Calculated properties

formula	space group	system	method	remark	result
amorphous SiO2 with 4.1 OH groups/nm²	-	surface O atom (bonded to 2 Si, and to Ti of the adsorbate; 0.8 Å below the adsorbate-free surface's top heavy atom) beside intact adsorbed Ti(OMe)4, surface concentration Γ = 0.69 nm⁻²	r2SCAN on r2SCAN+rVV10 geometries	one small patch, and a learned potential made the glass; the surface is metastable, as it has a lower form	ground-state partial charge on O from Bader analysis -1.54 e; final-state partial charge on O from Bader analysis, including the charge of the core hole -0.90 e
initially bare amorphous InGaZnO4 surface at an adsorbed HCl coverage of 0.9 nm⁻²	-	1.16 nm² supercell	HSE06//r2SCAN+rVV10	one patch of a glass that a learned potential made	vacuum-referenced valence-band maximum (VBM) of the slab -7.83 eV; absolute conduction band edge energy of the slab (vacuum scale) -4.91 eV
monoclinic hafnium dioxide	P2_1/c	hydrogen at an interstitial site complexed with lanthanum at the hafnium position, charge +1, spin 1/2, about C1 symmetry, nucleus: Hf with 7 O at 2.03 to 2.23 Å, 3.1 Å from the atom with the most spin	hybrid DFT (HSE06)	-	integrated spin magnetization in the atom's Voronoi volume -0.004 electrons; d-orbital spin population in the atom's PAW sphere -0.004 electrons
Cl-Si(100) surface (2×1, 1 Cl on each dimer atom)	-	etch step (*O)(*Si)(*SiCl)SiCl + HCl(g) → (*O)(*SiCl)SiCl2 + *SiH (HCl breaking the Si-Si back bond; O inserted in one of its back bonds), cell area 1.18 nm²	HSE06-D3(BJ)//r2SCAN+rVV10	its k-points omit Γ, so the gap may be too wide	calculated HOMO–LUMO gap of the thin slab before the step, including surface states 2.16 eV; E_HOMO (slab, before reaction, vs. vacuum) -6.61 eV; slab conduction band minimum (CBM) including surface states, relative to vacuum, before reaction -4.45 eV; calculated Eg of the thin slab at the TS, surface states included 1.91 eV; calculated thin-slab energy gap with the products still on the surface, taking surface states into account 2.17 eV
clean Ru(0001)	-	bis(ethylcyclopentadienyl)ruthenium adsorbed on a full inhibitor layer of iodoethane (bound by EtI → C2H4* + I* + ½ H2; 2.5 per nm²), less one molecule per cell,, 1.57 nm² supercell, gas pressure 10 Pa	transition-state theory on optB88-vdW//r2SCAN+rVV10	not checked against measurements; with estimated vibrations	log₁₀ of the equilibrium fractional surface coverage of the undissociated molecule at 250 °C, reactions excluded -1.3
bare Mo(110)	-	Si atom (in SiH; bonded to H, and to 4 Mo of the surface) of reacted SiHCl3 (split into SiH (on Mo) and 3 × Cl (on Mo)), coverage 0.89 per nm²	r2SCAN ΔSCF on r2SCAN+rVV10 geometries	not checked against measurements; other products may be lower	Si 2p3/2 core-level shift relative to Si bonded to H and 3 Cl in gas-phase SiHCl3, with the work function of the adsorbate-free surface added -6.24 eV; initial-state part of the Si 2p3/2 shift (relative to Si bonded to H and 3 Cl in gaseous SiHCl3, after adding the adsorbate-free surface's work function) -2.59 eV; final-state (screening) part of the Si 2p3/2 shift (relative to Si bonded to H and 3 Cl in gaseous SiHCl3, after adding the adsorbate-free surface's work function) -3.65 eV